Simulation summary

Q: What does DFT (r2SCAN) give for tetragonal BiCdSiS4 (P4/nnc)?
A: The total magnetic moment per atom is 0.0 μB/atom.

Task: estimate the r2SCAN+rVV10 result for orthorhombic Ag2MgTe2 (Fdd2).
Answer: total magnetic moment per atom 0.0 μB/atom

Q: What does r2SCAN+rVV10 give for In2RhTa3O6F12 (P-3)?
A: The total magnetic moment per atom is 0.0 μB/atom.

Task: estimate the DFT (r2SCAN) result for cubic K12WO6 (Im-3m).
Answer: total magnetic moment per atom 0.1 μB/atom

Task: estimate the r2SCAN+U result for tetragonal Fe3O2F4 (P4_2/mnm).
Answer: total magnetic moment per atom 0.0 μB/atom

Q: What does DFT (r2SCAN) give for hexagonal GdAu3O6 (P6_3mc) (remark: the magnetic order is undecided)?
A: The total magnetic moment per atom is 0.0 μB/atom.

Task: estimate the DFT (r2SCAN) result for cubic VCoSi (F-43m).
Answer: total magnetic moment per atom 0.0 μB/atom

Q: What does DFT (r2SCAN) give for hexagonal Pa3Tc2CoSn3 (P-62m)?
A: The total magnetic moment per atom is 0.0 μB/atom.

Task: estimate the DFT (r2SCAN) result for monoclinic YbMn4Be10As10 (C2/m).
Answer: total magnetic moment per atom 0.0 μB/atom

Q: What does r2SCAN+U give for tetragonal W4Si3O16 (P-4) (remark: the magnetic order is undecided)?
A: The total magnetic moment per atom is 0.2 μB/atom.

Q: What does r2SCAN+rVV10 give for orthorhombic NdAsSe (Pnma) (remark: 4f moments left out)?
A: The total magnetic moment per atom is 0.0 μB/atom.

Task: estimate the r2SCAN+rVV10 result for orthorhombic ThTe2O6 (Pbcn).
Answer: total magnetic moment per atom 0.0 μB/atom

Task: estimate the DFT (r2SCAN) result for rhombohedral KZn2ScO4 (R-3m).
Answer: total magnetic moment per atom 0.0 μB/atom

Task: estimate the DFT (r2SCAN) result for monoclinic PtIrTeSe3 (Pm).
Answer: total magnetic moment per atom 0.0 μB/atom

Q: What does rev-vdW-DF2 give for trigonal BiC2H2TeCl (P3)?
A: The total magnetic moment per atom is 0.0 μB/atom.

Q: What does r2SCAN+U give for Fe5O8 (P4332)?
A: The total magnetic moment per atom is 0.3 μB/atom.